[the study of adsorption in HSE06 (starting from r2SCAN's structures)] L12 Cu3Al, (111) slab: Ead of S using HSE06 = -1.15 eV